{"formula": "Pd4Se (001) surface", "sg": "P-421c, tetragonal", "case": "5.6 Å film", "xc": "r²SCAN", "electron work function [eV]": 5.0}
{"formula": "nickel monosilicide", "sg": "Pmmn, orthorhombic", "case": "Zn atom occupying a Ni lattice site (ZnNi), under +0.75% of biaxial strain in the (001) plane, 25% Zn", "xc": "PBE", "cell parameter a [angstrom]": 3.055, "cell parameter along the b axis [angstrom]": 3.296, "lattice parameter c [angstrom]": 4.835, "⟨d_NN⟩ (dopant site, 10-fold coordination) [angstrom]": 2.556, "relative change in mean atomic volume [%]": 2.880}
{"formula": "niobium", "sg": "Im-3m, cubic", "xc": "PBE", "D(E) averaged from about 0.2 eV below to about 0.2 eV above E_F [states/eV per atom]": 1.547, "mean carrier speed at the Fermi energy [10⁵ m/s]": 5.512}
{"formula": "Zn6S5Se", "sg": "P3m1, trigonal", "xc": "HSEsol", "calculated largest gap near E_F [eV]": 2.693, "calculated energy gap between occupied and unoccupied states [eV]": 2.693}